Simulation summary

According to PBEsol, a (010) film of V2O5 (about 12 Å thick, with S for the outermost O) has a ⟨dNN⟩ of 1.742 Å, a height difference Δz between the highest and lowest atoms of 11.53 Å and a first-neighbor distance from a substitutional site to the film's host atoms of 2.220 Å.

According to PBEsol, BaScAlB₂O₇ (#146) (remark: doubtful: it includes the strain energy of another functional's geometry) has an E_form of -2.94 eV per atom.